MACE-MPA-0 (machine-learned potential) run on Zr4GeC2Se in P-6m2 finished: enthalpy of formation = -1.01 eV per atom
TM run on tetragonal PtCoBa₂N in P4/mmm (remark: not the ground state; doubtful) finished: enthalpy of formation = -0.41 eV per atom
DFT (PBEsol) run on Ca5PdCu4 in P4/mmm finished: enthalpy of formation = -0.12 eV per atom
DFT (LDA) run on Cs2LiInCl6 in Fm-3m (remark: doubtful: it includes the strain energy of another functional's geometry) finished: enthalpy of formation = -1.87 eV per atom
DFT (PBEsol) run on trigonal Al₄In₂As₃Sb₃ in P3m1 finished: enthalpy of formation = -0.18 eV per atom
SevenNet-l3i5 (machine-learned potential) run on rhombohedral Ga₄Zn₅Cd in R3̄m finished: enthalpy of formation = 0.07 eV per atom
RPA@r2SCAN run on cubic Pb₂Ir in Fm3̄m finished: enthalpy of formation = 0.13 eV per atom
DFT (PBEsol) run on orthorhombic In₂NiIr₂Hf₃Mg in Amm2 finished: enthalpy of formation = -0.55 eV per atom
DFT (r2SCAN) run on monoclinic Pb₂SrBaSe₄ in P2/m finished: enthalpy of formation = -1.51 eV per atom
DFT (PBEsol) run on monoclinic RhNiCo₈Ir₂ in C2 finished: enthalpy of formation = 0.05 eV per atom
MACE-MPA-0 (machine-learned potential) run on orthorhombic BiCa₂PO₆ in Cmc2₁ finished: enthalpy of formation = -2.68 eV per atom
r2SCAN+rVV10 run on tetragonal SnAu₁₄Mn in P4/mmm (remark: doubtful: it includes the strain energy of another functional's geometry) finished: enthalpy of formation = -0.04 eV per atom
DFT (r2SCAN) run on monoclinic W₂Ba₄SO₇ in C2/m finished: enthalpy of formation = -2.40 eV per atom
DFT (r2SCAN) run on rhombohedral Sn₂Os₃Nb₂ in R3m finished: enthalpy of formation = -0.18 eV per atom
DFT (r2SCAN) run on trigonal Au₂PbBaAs₂ in P3̄m1 finished: enthalpy of formation = -0.60 eV per atom
DFT (LDA) run on CsMnSb in P4/nmm (remark: doubtful: it includes the strain energy of another functional's geometry) finished: enthalpy of formation = -0.04 eV per atom
DFT (LDA) run on hexagonal PdUSb in P6₃/mmc finished: enthalpy of formation = -0.37 eV per atom
PET-MAD-S 1.6 (machine-learned potential) run on orthorhombic Mg₂Cd₃S₄Se in Imm2 finished: enthalpy of formation = -1.08 eV per atom
DFT (PBEsol) run on CaLaLiSSe2 in Cmcm finished: enthalpy of formation = -1.80 eV per atom
vdW-DF2 run on Cr2Ni2C in R-3m finished: enthalpy of formation = 0.06 eV per atom
SevenNet-l3i5 (machine-learned potential) run on Pb4SiGe3 in Pmm2 (remark: doubtful: it relaxed to a cell whose proportions differ from the given one's by over 8%) finished: enthalpy of formation = 0.17 eV per atom
DFT (PBEsol) run on monoclinic AlGa₂Fe₆ in C2/m finished: enthalpy of formation = -0.14 eV per atom
DFT (r2SCAN) run on Lu2CN2O2 in P-3m1 finished: enthalpy of formation = -2.41 eV per atom
SevenNet-0 (machine-learned potential) run on triclinic Zn₂Mn₂HgSTe₄ in P1 finished: enthalpy of formation = -0.33 eV per atom
DFT (PBEsol) run on orthorhombic Ga₂Cu₃Pd₃ in Pmmm finished: enthalpy of formation = -0.40 eV per atom
DFT (PBEsol) run on Fe5RhCu2 in I4/mmm finished: enthalpy of formation = 0.10 eV per atom
PET-MAD-S 1.6 (machine-learned potential) run on triclinic ScGaMgSe₂STe in P1 finished: enthalpy of formation = -1.19 eV per atom
PET-OMat-S (machine-learned potential) run on triclinic Al₂Cu₂ZnTe₆ in P1 finished: enthalpy of formation = -0.28 eV per atom
DFT (PBEsol) run on monoclinic Nb₂CrTaC₄ in C2/m finished: enthalpy of formation = -0.42 eV per atom
SCAN run on Na2TlInBr4 in Imma (remark: doubtful: it includes the strain energy of another functional's geometry) finished: enthalpy of formation = -1.38 eV per atom
hybrid DFT (HSE06) run on orthorhombic SnZn₂GeAs₄ in Ama2 (remark: doubtful: it includes the strain energy of another functional's geometry) finished: enthalpy of formation = -0.21 eV per atom
DFT (r2SCAN) run on monoclinic Zn₄Cd₂Sc₈MgCa in P2/m finished: enthalpy of formation = -0.20 eV per atom